Computed values

Calculations on the Ga_As⁰ defect (next to 3 Ga and 1 In) in In₂Ga₂P₃As (space group #6) (32-atom supercell, referenced to the pure elements) with PET-OMat-S (machine-learned potential) yield a formation energy E_f of 1.75 eV.
Calculations on N substituting for O (site 1 of 4) in Mg7ZnO8 (space group Pmmm) (1 in 16) with r2SCAN0 yield a cell spin magnetic moment of 1 μ_B.
With PET-OMat-S (machine-learned potential), we obtain for the (112̄0) face of V₃Ru₄Zn (space group #166) (film thickness 10.5 Å) a surface energy γ of 2.35 J m-2.
Calculations on the Li_Al defect in hexagonal close-packed Al (2.78% Li doping) with optPBE-vdW (remark: doubtful) yield an average DOS within approximately ±0.4 eV of the Fermi level of 0.388 states/eV per atom.
Calculations on AlGaTeSe₄ (space group #82) with PBEsol+D3(BJ) yield a ΔE_f of -0.50 eV/atom.
With DFT-LDA, we obtain for the Cd_Na defect in Na₂MgH₄Se₂O₁₀ (space group #2) (on 1 of 4 sublattice sites) a cell spin magnetic moment of 1 μ_B and a maximum atom-resolved spin moment of 0.387 μ_B.
Calculations on AgFeRh₄AlGa (space group #119) with DFT (r2SCAN) (remark: doubtful: it includes the strain energy of another functional's geometry) yield a ΔE_f of -0.47 eV/atom.
Calculations on the V_Co⁰ defect in CsCoC₄O₄ (space group #82) (simulation box of 40 atoms) with DFT (r2SCAN) yield a cell spin magnetic moment of 1 μ_B and a maximum atom-resolved spin moment of 0.039 μ_B.